First-principles data

Formula & Space group & Theory & Volume dependence of the magnetic moment, ∂ln m/∂ln V & Bulk modulus (K) [GPa] \\
\hline
NbV2Te6 & C2/m & r2SCAN+rVV10 & 0.34 & 29.4 \\
Sc6CoRu5 & Immm & r2SCAN meta-GGA & 2.35 & 137 \\
BaMn3O6 & C2/m & r2SCAN+U & 0.38 & 131 \\
filled skutterudite CeOs4As12 & - & r2SCAN meta-GGA & 1.67 & 145 \\
HfTiMnRu & F-43m & r2SCAN meta-GGA & 8.79 & 138 \\
Hf2TiZn6 & P6/mmm & r2SCAN meta-GGA & 3.53 & 117 \\
ZrNb3Mn8 & Cm & r2SCAN meta-GGA & 1.60 & 98.3 \\
ScNb3Fe8 & R3m & r2SCAN meta-GGA & 1.23 & 157 \\
MnPt6Al & P4/mmm & r2SCAN meta-GGA & 0.53 & 236 \\
Ba8Sr2Au & C2/m & r2SCAN meta-GGA & -0.23 & 9.9 \\
BaNi3Cu2 & P6/mmm & r2SCAN meta-GGA & 1.91 & 104 \\
WSi2O6 & C2/c & r2SCAN+U & 0.06 & 111 \\